YHBrI in P6₃mc, under 1 GPa pressure | rVV10 (remark: without LO-TO splitting) | highest phonon wavenumber at q = 0 (without LO–TO splitting): 1009 cm-1
osmium dioxide in P4₂/mnm, under +5.4% shear between [110] and [001] | DFT-HSE06 | DOS within ~0.2 eV of EF: 0.183 states/eV per atom
TaSrO₃ in Imma | AM05 | calculated band gap Eg: 0.00 eV
Zr₄Si₂CN in P3̄m1 | PET-OMat-S (machine-learned potential) | GH: 73.35 GPa | E_VRH: 188.9 GPa | second-order elastic constant C11: 220.7 GPa | second-order elastic constant C12: 101.1 GPa | second-order elastic constant C13: 110.6 GPa | second-order elastic constant C33: 252.5 GPa
V₂BaKO₆ in Fm3̄m | PBEsol+DMFT | largest lasting magnetic moment of any d shell in the paramagnetic regime: 0.177 Bohr magnetons | largest instantaneous d-electron local moment: 1.513 Bohr magnetons | QP mass enhancement: 1.332
ordered Ba₀.₅Ca₀.₅Se in P6₃/mmc | DFT-HSE06 | calculated minimum direct energy gap: 3.358 eV
MgSc3Ir2 in P4/mmm | DFT-PBEsol | lowest zone-center optical phonon frequency (negative if imaginary): 68.00 cm-1 | ab-plane electron-phonon resistivity at 300 K: 18.34 micro-ohm cm | c-axis electron-phonon resistivity at 300 K: 16.90 micro-ohm cm | electron-phonon coupling constant λ: 0.265 | electron MFP at 300 K: 10.57 nm
ordered InAs₀.₄Sb₀.₆ in R3m, ε_biax = +0.75% in the (112̄0) plane | DFT-r2SCAN | E_strain: 0.961 meV/atom | direction-averaged in-plane stress σip (positive for tension): 0.664 GPa
ZnTi₂N MAX phase, ε_biax = -1% in the (0001) plane | r²SCAN+rVV10 | atomic volume: 12.7 Å³/atom
ScMgTlI₂Br₄ in C2 | TASK (remark: doubtful) | effective mass of electrons: 3.30 m_0
Ga₂Ni₂YC in P4/mmm | HISS | atomic volume: 13.5 Å³/atom
Ti₄Sc₂C₃ in C2/m | DFT-r2SCAN | formation energy per atom: -0.70 eV/atom